crystal & space group & case & method & remark & result \\
\hline
titanium germanide (Ti5Ge3) & P63/mcm, #193 & -3% [1-100] uniaxial strain, lateral dimensions fixed & PET-OMAD-S (machine-learned potential) & - & energy relative to the unstrained cell 11.21 meV/atom; uniaxial stress, positive in tension -7.875 GPa \\
laffittite (AgHgAsS3) & - & -4.5% equibiaxial strain in (001), other strain components zero & PBEsol & - & energy relative to the unstrained cell 32.32 meV/atom; mean in-plane stress, positive in tension -5.862 GPa \\
indium selenide (InSe) & - & free-standing 2D crystal, both in-plane lattice constants changed by +0.5% & vdW-DF-cx & - & energy relative to the unstrained cell 0.326 meV/atom; mean in-plane stress, positive in tension 0.337 N/m \\
tin oxide (SnO) & - & free-standing 2D crystal, both in-plane lattice constants changed by +3% & SevenNet-0 (machine-learned potential) & - & energy relative to the unstrained cell 13.63 meV/atom; mean in-plane stress, positive in tension 1.821 N/m \\
intermetallic MgNd & P4/mmm, #123 & biaxially strained by -1% in the (001) plane & PBEsol & doubtful: the cell may not be fully relaxed & energy relative to the unstrained cell 37.76 meV/atom; mean in-plane stress, positive in tension -0.359 GPa \\
barium strontium titanium oxide (BaSrTi2O6) & Cm, #8 & biaxially strained by -2% in the (001) plane & rigid-ion Morse (force field) & doubtful & energy relative to the unstrained cell 7.606 meV/atom; mean in-plane stress, positive in tension -5.104 GPa \\
rhombohedral KAsF6 & R-3 & +1.5% uniaxial strain along [11-20] & PBE & - & energy relative to the unstrained cell -0.035 meV/atom; uniaxial stress, positive in tension 0.210 GPa \\
barium strontium zirconium oxide (BaSrZr2O6) & Pmm2, #25 & +1.2% uniaxial deformation along [001] & MACE-MPA-0 (machine-learned potential) & - & energy relative to the unstrained cell 1.166 meV/atom; uniaxial stress, positive in tension 1.940 GPa \\